r2SCAN gives F at the fcc Au Σ5 (310)[001] symmetric tilt GB (solute replacing Au at the GB plane, 0.54 nm² of boundary per solute atom) (remark: this method missed its lab check) a segregation energy ΔE_seg from a bulk Au substitutional site (negative if bound) of -0.25 eV.